non-crystalline In–Ga–Zn oxide with [In]:[Ga]:[Zn] = 2:3:1, O atom (neighbours Ga at 1.91 Å (which has 4 O), Ga at 2.12 Å (4 O), In at 2.15 Å (5 O), In at 2.57 Å (6 O); 2.4 Å from the defect) at an O vacancy (charge 0; the missing O was bonded to 2 In and 2 Ga; nearest metals In at 1.9 Å, Ga at 1.9 Å, Ga at 2.4 Å, In at 2.4 Å and In at 3.6 Å); HSE06 on r2SCAN geometries (remark: such values missed their lab check; a learned potential made the glass); quadrupole coupling C_Q of ¹⁷O 3.73 MHz; field-gradient asymmetry η 0.42
gallium zinc oxide (amorphous, 2 Ga per 1 Zn), O atom (bonded to 3 Ga; 3.88 Å from the defect) at an O vacancy (charge +2; the missing O was bonded to 2 Ga and 1 Zn; nearest metals Zn at 1.8 Å, Ga at 2.1 Å, Ga at 2.6 Å, Zn at 3.0 Å and Ga at 3.3 Å); HSE06 on r2SCAN geometries (remark: such values missed their lab check; a learned potential made the glass); quadrupole coupling C_Q of ¹⁷O 4.95 MHz